Computed values

A surface Ge atom (bonded to H and 3 Si; level with the surface's top heavy atom) of H-terminated Si₀.₅Ge₀.₅(100)-(2×1) (one H per dimer atom) was studied in r2SCAN+rVV10 (remark: one random arrangement of the alloy), where its bond length d(Ge-H) equals 1.54 Å, its distance from Ge to its nearest bonded Si neighbour equals 2.40 Å and its longest Ge–Si bond equals 2.44 Å.